Calculations on C$_{8}$H$_{16}$FeN$_{4}$Na$_{2}$O$_{4}$S$_{2}$(100) surface (P2$_{1}$/c) (terminated by a half-occupied layer of Na, with 2 H beneath) with r2SCAN+rVV10 yield an outward displacement of the outermost Na atoms relative to the slab centre of -0.55 angstrom.
With r2SCAN, we obtain for the (301) surface of olivine-type CaYGaO4 (Pnma) (ending in O over O and Ga) an outward displacement of the outermost O atoms relative to the slab centre of -0.14 angstrom.
Calculations on Br$_{4}$Os(010) surface (Pbca) (Br-terminated, with Br and Os beneath) with r2SCAN+rVV10 yield an outward displacement of the outermost Br atoms relative to the slab centre of -0.01 angstrom.
With r2SCAN, we obtain for AlCo$_{2}$Zr(100) surface (Fm$\bar{3}$m) (terminated by a half-occupied layer of Co, with ZrAl beneath) an outward displacement of the outermost Co atoms relative to the slab centre of -0.25 angstrom.